product complex (PC) for the silylation MoOF4(g) + SiH2Cl2(g) → MoO(SiHCl2)F3(g) + HF(g), spin multiplicity 1; ωB97X-D3(BJ); ΔS(298 K, 1 bar) relative to separated reactants: -139.9 J/(mol K); Hirshfeld fragment charge (first reactant): -0.17 e
intermediate of the gas-phase oxidative addition Rh(hfac)(CO) + CH4 → RhH(hfac)(CH3)(CO), singlet, with both the old and the new bonds; hfac: hexafluoroacetylacetonate; ωB97X-D3(BJ); ΔS(298 K, 1 bar) relative to separated reactants: -131.8 J/(mol K); Hirshfeld fragment charge (first reactant): -0.09 e
the reactant complex of the gas-phase abstraction Hf(N(CH3)2)3Cp + CH3 → Hf(CH3NCH2)(N(CH3)2)2Cp + CH4, doublet; ωB97X-D3(BJ); ΔS(298 K, 1 bar) relative to separated reactants: -113.7 J/(mol K); Hirshfeld fragment charge (first reactant): -0.02 e; total spin population on the atoms of the first reactant: 0.04
intermediate of the gas-phase ligand exchange Ir(acac)(CO)2 + GeH4 → IrH(CO)2 + GeH3OC(CH3)(CHC(CH3)(O)), singlet, whose only reacting bonds are the old Ir-O and the new Ir-H, off the path; acac: acetylacetonate; ωB97X-D3(BJ); ΔS(298 K, 1 bar) relative to separated reactants: -129.9 J/(mol K); iridium–germanium interatomic distance for the additional bond joining the reactants: 2.46 Å; Mayer bond order of the additional Ir–Ge bond between the two reactants: 0.79; Hirshfeld fragment charge (first reactant): 0.13 e
post-reaction complex of the ligand exchange IrCl(CO)3 + Al(C2H5)3 → Ir(C2H5)(CO)3 + Al(C2H5)2Cl in the gas phase, spin multiplicity 1; ωB97X-D3(BJ); ΔS(298 K, 1 bar) relative to separated reactants: -196.8 J/(mol K); iridium–aluminum interatomic distance for the additional bond joining the reactants: 2.58 Å; Mayer bond order of the additional Ir–Al bond between the two reactants: 0.51; Hirshfeld fragment charge (first reactant): 0.17 e
gas-phase YCl3 + SiCl3 abstraction product complex before separation into YCl2 and SiCl4, doublet spin state; ωB97X-D3(BJ); ΔS(298 K, 1 bar) relative to separated reactants: -165.3 J/(mol K); Y-Cl distance (shortest additional bond between the two reactants): 2.56 Å; Y-Cl Mayer bond order (shortest additional bond between the two reactants): 0.66; Y-Cl distance (longest additional bond between the two reactants): 2.83 Å; Hirshfeld fragment charge (first reactant): -0.11 e; total spin population on the atoms of the first reactant: 0.18
reactant complex of the gas-phase reaction Hf(MeCp)2(CH3)2 + HOSiH2OSiH2OH → Hf(OSiH2OSiH2OH)(MeCp)2(CH3) + CH4, singlet; path: direct proton transfer from the second OH; second reactant: a molecular model of a pair of neighbouring silanols; surface modeled: silica; ωB97X-D3(BJ); ΔS(298 K, 1 bar) relative to separated reactants: -176.4 J/(mol K); Hirshfeld fragment charge (first reactant): 0.03 e
the reactant complex of the gas-phase oxidative addition RhH(CO)3 + N2H4 → RhH(NH2)2(CO)3, singlet; ωB97X-D3(BJ); ΔS(298 K, 1 bar) relative to separated reactants: -155.3 J/(mol K); Hirshfeld fragment charge (first reactant): -0.19 e
association complex formed by PtH3F3 and AlH3 in the gas phase before they exchange ligands to yield PtH4F2 and AlH2F, spin multiplicity 3; ωB97X-D3(BJ) (remark: a species has a lower, rearranged form); ΔS(298 K, 1 bar) relative to separated reactants: -170.6 J/(mol K)
reactant complex of the gas-phase protolysis Ru(Me-amd)2(CO)2 + HCOOH → Ru(Me-amd)(HCOO)(CO)2 + HMe-amd, singlet; HMe-amd: N,N'-dimethylacetamidine, Me-amd: N,N'-dimethylacetamidinate; ωB97X-D3(BJ); ΔS(298 K, 1 bar) relative to separated reactants: -170.2 J/(mol K); Hirshfeld fragment charge (first reactant): 0.12 e
the reactant complex of the gas-phase ligand exchange Ru(acac)3 + BH3 → RuH(acac)2 + BH2OC(CH3)(CHC(CH3)(O)), doublet; acac: acetylacetonate; ωB97X-D3(BJ); ΔS(298 K, 1 bar) relative to separated reactants: -156.2 J/(mol K); Hirshfeld fragment charge (first reactant): 0.38 e; total spin population on the atoms of the first reactant: 0.99
product complex of the gas-phase protolysis TaH2Cp2Cl + HCl → TaHCp2Cl2 + H2, spin multiplicity 1; ωB97X-D3(BJ); ΔS(298 K, 1 bar) relative to separated reactants: -106.0 J/(mol K); Hirshfeld fragment charge (first reactant): 0.30 e
product complex of the gas-phase ligand exchange Ta((CH3)3CN)(N(CH3)2)3 + Al(CH3)3 → Ta((CH3)3CN)(N(CH3)2)2(CH3) + Al(N(CH3)2)(CH3)2, spin multiplicity 1; ωB97X-D3(BJ); ΔS(298 K, 1 bar) relative to separated reactants: -230.7 J/(mol K); nitrogen–aluminum interatomic distance for the additional bond joining the reactants: 1.94 Å; Mayer bond order of the additional N–Al bond between the two reactants: 0.60; Hirshfeld fragment charge (first reactant): 0.24 e
the reactant complex of the gas-phase abstraction Ru(PhEt)(chd) + F → Ru(cyclo[CH2CHCHCHCHCH])(PhEt) + HF, doublet; PhEt: ethylbenzene, chd: 1,3-cyclohexadiene; ωB97X-D3(BJ); ΔS(298 K, 1 bar) relative to separated reactants: -96.3 J/(mol K); ruthenium–fluorine interatomic distance for the additional bond joining the reactants: 1.95 Å; Mayer bond order of the additional Ru–F bond between the two reactants: 0.59; Hirshfeld fragment charge (first reactant): 0.38 e; total spin population on the atoms of the first reactant: 0.94
the product complex of the gas-phase ligand exchange RhCl3 + Ga(CH3)3 → Rh(CH3)Cl2 + Ga(CH3)2Cl, singlet; ωB97X-D3(BJ) (remark: a ground state's spin is unsure); ΔS(298 K, 1 bar) relative to separated reactants: -192.4 J/(mol K)
entrance-channel complex of the gas-phase MoO2Br2 + Si(NH2)(OSiH3)3 → MoO(OSi(OSiH3)3)(NH2)Br2 reaction, singlet; second reactant: a molecular model of an amino group on oxide; surface modeled: silicon oxynitride; ωB97X-D3(BJ); ΔS(298 K, 1 bar) relative to separated reactants: -241.6 J/(mol K); molybdenum–oxygen interatomic distance for the additional bond joining the reactants: 2.45 Å; Mayer bond order of the additional Mo–O bond between the two reactants: 0.15; Hirshfeld fragment charge (first reactant): -0.13 e
the product complex of the gas-phase ligand exchange GaH2(C2H5) + AlH3 → GaH3 + AlH2(C2H5), singlet; ωB97X-D3(BJ); ΔS(298 K, 1 bar) relative to separated reactants: -154.6 J/(mol K); gallium–aluminum interatomic distance for the additional bond joining the reactants: 2.57 Å; Mayer bond order of the additional Ga–Al bond between the two reactants: 0.38; gallium–hydrogen interatomic distance for the additional bond joining the reactants: 1.73 Å; Mayer bond order of the additional Ga–H bond between the two reactants: 0.49; hydrogen–aluminum interatomic distance for the additional bond joining the reactants: 1.76 Å
pre-reaction complex of the gas-phase protolysis Al(C2H5)(CH3O)2 + CH3OH → Al(CH3O)3 + C2H6, spin multiplicity 1; ωB97X-D3(BJ); ΔS(298 K, 1 bar) relative to separated reactants: -161.4 J/(mol K); Hirshfeld fragment charge (first reactant): -0.28 e
reactant complex of the gas-phase abstraction Sc(Me-amd)Cp2 + CH3 → Sc(CH3NC(CH3)NCH2)Cp2 + CH4, doublet; Me-amd: N,N'-dimethylacetamidinate; ωB97X-D3(BJ); ΔS(298 K, 1 bar) relative to separated reactants: -115.1 J/(mol K); Hirshfeld fragment charge (first reactant): -0.02 e; total spin population on the atoms of the first reactant: 0.03
reactant-side complex (gas-phase insertion, Ta(CH3)3Cl2 + GeH2 → Ta(GeH2Cl)(CH3)3Cl), spin multiplicity 1; ωB97X-D3(BJ); ΔS(298 K, 1 bar) relative to separated reactants: -187.1 J/(mol K); tantalum–hydrogen interatomic distance for the additional bond joining the reactants: 1.96 Å; Mayer bond order of the additional Ta–H bond between the two reactants: 0.40; carbon–germanium interatomic distance for the additional bond joining the reactants: 2.03 Å; Mayer bond order of the additional C–Ge bond between the two reactants: 0.92; Hirshfeld fragment charge (first reactant): -0.06 e
reactant complex of the gas-phase reaction MoH2Cp2 + Si(OCH3)(OSiH3)3 → MoH(OSi(OSiH3)3)Cp2 + CH4, singlet; second reactant: a molecular model of a methoxy group; surface modeled: silica; ωB97X-D3(BJ); ΔS(298 K, 1 bar) relative to separated reactants: -195.3 J/(mol K); Hirshfeld fragment charge (first reactant): 0.06 e
reactant complex of the gas-phase ligand exchange Co(tmeda)Cl2 + SiH3N(CH3)2 → Co(N(CH3)2)(tmeda)Cl + SiH3Cl, quartet; tmeda: tetramethylethylenediamine; ωB97X-D3(BJ); ΔS(298 K, 1 bar) relative to separated reactants: -206.9 J/(mol K); Hirshfeld fragment charge (first reactant): -0.05 e; total spin population on the atoms of the first reactant: 2.93
the reactant complex of the gas-phase protolysis SnCl2 + CH3C(O)OH → Sn(CH3C(O)O)Cl + HCl, singlet; ωB97X-D3(BJ); ΔS(298 K, 1 bar) relative to separated reactants: -162.2 J/(mol K); Hirshfeld fragment charge (first reactant): -0.16 e
oxidative-addition intermediate for Ru(CH2CHCH2)2(g) + Si2H6(g) → Ru(CH2CHCH2)2(SiH3)2(g), singlet state, old and new bonds both present; ωB97X-D3(BJ); ΔS(298 K, 1 bar) relative to separated reactants: -192.0 J/(mol K); ruthenium–hydrogen interatomic distance for the additional bond joining the reactants: 1.72 Å; Mayer bond order of the additional Ru–H bond between the two reactants: 0.34; Hirshfeld fragment charge (first reactant): 0.10 e